Simulation summary

At the PBE level, hexagonal HfN in P63/mmc (remark: doubtful) shows a ⟨v_F⟩ of 6.523 10⁵ m/s.
At the PBE level, monoclinic AlGaSb2 in Cm (remark: doubtful) shows a ⟨v_F⟩ of 8.717 10⁵ m/s.
At the WC level, B2 CuPd shows a ⟨v_F⟩ of 3.639 10⁵ m/s.
According to PBEsol, orthorhombic Co2FeMn in Imm2 has a ⟨v_F⟩ of 3.077 10⁵ m/s, a spin polarization ratio near the Fermi energy of 7.42 % and a largest on-site spin moment of 2.728 μ_B.